DFT results

| Crystal | Space group | System | Functional | Remark | E_vac − EF [eV] | measured |
|---|---|---|---|---|---|---|
| GaAlSb₂(010) surface | Cm | 8.2 Å film | WC | - | 4.39 | - |
| CuAl₆(100) surface | C2/m | 16.8 Å film | GGA-PBE | - | 4.18 | - |
| V | - | (110) film, about 11 Å thick | GGA-PBEsol | - | 5.03 | - |
| Nb₂WMoS₈ | Cm | nanosheet, 2 layers | PBE+D3(BJ) | - | 5.97 | - |
| FeCoNi(110) surface | I4mm | 5.2 Å film | GGA-PBEsol | - | 4.83 | - |
| GeSb₂Te₄ | R3m | nanosheet, 2 layers | rVV10 | doubtful | 4.39 | - |
| half-Heusler ScAuSn(110) surface | - | 6.9 Å film | HSE | - | 4.39 | - |
| WP(110) surface | I4₁md | 5.7 Å film | WC | - | 4.71 | - |
| ScB2 | - | (11-20) film, about 8 Å thick, with Y for the outermost Sc | r²SCAN | - | 2.87 | - |
| NiSi | - | slab cut parallel to the (100) plane, about 8 Å thick, with Ge for the outermost Si | GGA-PBE | - | 4.69 | - |
| orthorhombic CoTe₂(010) surface | - | 6.3 Å film | GGA-PBEsol | - | 4.86 | - |
| HfZrC₂(101̄0) surface | R3̄m | 4.7 Å film | GGA-PBEsol | - | 3.89 | - |
| Li₂AgAl(110) surface | F4̄3m | 11.0 Å film | GGA-PBE | - | 3.78 | - |
| 4H-Ag(0001) surface | - | 7.0 Å film | GGA-PBEsol | doubtful: the k-mesh, or the interpolation on it, may be too coarse | 4.74 | Ag (Fm-3m): work function = 4.3 eV (bulk) |
| ScInN₂(110) surface | P4/mmm | 4.6 Å film | GGA-PBE | - | 3.92 | - |
| Mo₃WSi₈(010) surface | Immm | 7.9 Å film | WC | - | 4.57 | - |
| Pt₄GeSi(010) surface | C2/m | 8.0 Å film | PBE+rVV10L | - | 5.10 | - |
| GeAsSe | - | In atom occupying a Ge lattice site (In_Ge) (site 2 of 2) in a sheet, 1 in 8 | LDA | - | 5.66 | - |
| B2 MgAu(110) surface | - | 20.8 Å film | GGA-PBEsol | - | 4.18 | - |
| NbO | - | (110) film, about 8 Å thick, with W for the outermost Nb | GGA-PBEsol | - | 4.50 | - |
| AgAl(112̄0) surface | P6̄m2 | 4.4 Å film | GGA-PBE | - | 4.39 | - |
| Mg₂Pb(101̄0) surface | P3̄m1 | 5.9 Å film | r²SCAN | - | 3.48 | - |
| NiAg₂Al₃(110) surface | P4/mmm | 4.2 Å film | r²SCAN | - | 4.41 | - |
| ZrN(101̄0) surface | P6₃/mmc | 8.2 Å film | GGA-PBEsol | - | 3.98 | ZrN (Fm-3m): work function = 3.9 eV |